r²SCAN+rVV10 gives Bi₂W₃O₁₀(TeO₃)₂ (space group C2/c, #15) a formation energy of -1.86 eV per atom.